compound  case  theory  remark  result
amorphous SiO2 with 4.1 OH per nm²  reaction CHO2* + H2 → HCOOH + H* at a full inhibitor layer of HCOOH (bound by HCOOH + OH* → CHO2* + H2O; 4.1 per nm²), 1.45 nm² cell  rev-vdW-DF2//r²SCAN+rVV10  r2SCAN+rVV10 missed its lab check on layers' densities and losses; one patch of a glass that a learned potential made; the slab has a lower form  activation barrier (from the adsorbed state) 1.13 eV; transition-state energy (relative to the separated reactants) 1.05 eV; reaction energy (from the separated reactants to the adsorbed products) 0.40 eV; reaction energy (from the separated reactants to the separated products) 0.84 eV; desorption energy of the gaseous product 0.44 eV
otherwise H-covered Si(110)  reaction Si2H5* → SiH* + SiH4(g) (elimination from an adsorbed fragment; the group's SiH3 leaves with one of its own H atoms) at two bonded surface atoms (Si-Si2H5 and Si-H), 1.25 nm² cell  ωB97M-V//r²SCAN+rVV10  not checked against measurements; no saddle was found  activation barrier 2.22 eV